Q: What does r2SCAN+rVV10 give for t-HfO2:Sc (P42/nmc) with 12.5% Sc on the cation sublattice and 3.12% charge-compensating V_O on the O sublattice (+2% biaxial strain relative to the polar phase's (111) plane, lowest-energy orientation for this phase, one Hf28Sc4O62 SQS cell) (remark: the tetragonal cell is distorted, and is tetragonal only on average)?
A: The average bond length lav of Sc is 2.138 Å.